Computed values

TiGe16Si15S48 (P1), gap: HSE06, wavelength: 589, thickness: 500
functional: an independent-particle absorption spectrum (r2SCAN+D4, shifted to HSE06's gap)
calculated offset of the absorption edge above Eg: 0.30 eV
n(589 nm): 2.63
birefringence at a wavelength of 589 nm: 0.206

Hf24Si15Sb(011) surface (Imm2)
functional: r2SCAN
surface energy γ: 2.06 J m-2

zircon-type cerium(IV) silicate, neutral Si vacancy (V_Si)
functional: HSEsol
change in total cell magnetization due to one vacancy: 2 μ_B

TiTa6W5 (Immm), (001) surface
functional: r2SCAN
remark: on the TiTa2W side of (001), with the saddle 2.97 eV below the gas
activation barrier Ea for dissociative adsorption of CO2(g) calculated with the r2SCAN functional: 0.00 eV

scheelite-type silver pertechnetate
functional: r2SCAN+rVV10
heat of formation: -1.25 eV per atom

Zn8Ge4Si4SbP15 (P1)
functional: r2SCANh
calculated SOC-corrected band gap: 1.71 eV
theoretical density: 3.96 g/cm^3
E_compound − E_competing phases: 23 meV/atom

Ba2ZnN2 (I4/mmm)
functional: r2SCAN (on a learned potential's structures, which DFT didn't relax again where its forces were small, with any size correction from that potential's own relaxations)
migration energy Em of Cu_i along the easiest route: 1.471 eV

Mg8ZnBe7Te16 (I-4)
functional: HSEsol
heat of formation: -0.73 eV per atom

LiScCr2O8 (I-4m2)
functional: r2SCAN+U
volume per atom: 11.5 A^3/atom

NaMgSb (P4/nmm)
functional: r2SCAN
elastic shear modulus: 18 GPa
Young modulus: 44 GPa

Ru2Si (Pnma)
functional: r2SCAN
calculated bandgap: 0.00 eV

CsMg4P3(100) surface (P4/mmm), against: water
functional: HSE06, as a correction to r2SCAN+rVV10
HSE06 ionization potential: 5.32 eV
electron affinity χ calculated with HSE06: 3.30 eV

MgIn2Te2S2 (R-3m)
functional: HSE06+D3
calculated bandgap: 2.11 eV

YWN2 (P63/mmc), (10-10) surface
functional: r2SCAN
surface energy γ: 0.85 J m-2

bismuth diselenide (C2/m)
functional: r2SCAN
conduction-band density of states effective mass: 0.92 m_0
DOS effective mass md* for holes: 0.67 m_0
⟨mh*⟩ (r²SCAN): 0.29 m_0
smallest splitting between the lowest and next conduction bands near the conduction band minimum: 0.19 eV
minimum directional electron effective mass: 0.22 m_0
heaviest principal electron mass: 0.68 m_0

Mg16ZrSn8Ge7P32 (I-4)
functional: r2SCANh
heat of formation: -0.43 eV per atom